DFT results

According to r2SCAN+rVV10, AlBr3CuI (P1) has an effective mass of electrons at an angle of 18° to [110] of 0.34 m₀, an effective mass of electrons at an angle of 21° to the normal of the ab plane of 0.36 m₀ and an effective mass of electrons at an angle of 13° to [1−10] of 0.38 m₀.
According to r2SCAN+rVV10, C14H11Cl2N (P21) has an electron effective mass me* along the b direction of 1.8 m₀ and a me* (3° from a*) of 9.6 m₀.
According to r2SCAN+rVV10, BiPuRb2Te4 (P2/m) has an electron effective mass me* along the b direction of 3.0 m₀.
According to DFT-r2SCAN, AgS4SiY (P2_1/m) has an effective mass of electrons at an angle of 20° to [10−1] of 0.33 m₀, an electron effective mass me* along the b direction of 0.94 m₀ and an effective mass of electrons at an angle of 11° to [101] of 8.1 m₀.
At the DFT-r2SCAN level, BaCdOS (P63mc) shows an effective mass of conduction electrons within the a–b plane of 0.24 m₀ and an electron effective mass along c of 0.49 m₀.
At the r2SCAN+U level, Br5Cs2FU (Cm) shows an electron effective mass at 3° from the a axis of 10 m₀, an electron effective mass me* along the b direction of 26 m₀ and an effective mass of electrons at an angle of 3° to the normal of the ab plane of 27 m₀.
According to r2SCAN+U, Bi2MnO6Sc (C2/c) has an electron mass 3° off the c-axis of 4.0 m₀, an electron effective mass me* along the b direction of 12 m₀ and a me* (3° from a*) of 13 m₀.
According to r2SCAN+rVV10, C10H17N3O5 (P-1) has an electron effective mass at 7° from the b axis of 4.5 m₀, a me* (10° from a*) of 16 m₀ and an electron mass 20° off the c-axis of 32 m₀.
According to r2SCAN+rVV10, Br6CaCe2 (C2/m) has an electron effective mass me* along the b direction of 13 m₀ and an effective mass of electrons at an angle of 25° to [101] of 33 m₀.
At the r2SCAN+rVV10 level, Ba2AsN2 (C2/m) shows an effective mass of electrons at an angle of 16° to [101] of 0.35 m₀, an electron effective mass me* along the b direction of 0.57 m₀ and an effective mass of electrons at an angle of 11° to [10−1] of 3.4 m₀.
At the r2SCAN+rVV10 level, ZnBeTe2 (Pmc21) shows an electron effective mass me* along the b direction of 0.17 m₀, an electron effective mass me* along the a direction of 0.48 m₀ and an electron effective mass along c of 0.87 m₀.
According to DFT-r2SCAN, Al3Cs2F12Li (R-3m) has an effective mass of conduction electrons within the a–b plane of 0.52 m₀ and an electron effective mass along c of 0.49 m₀.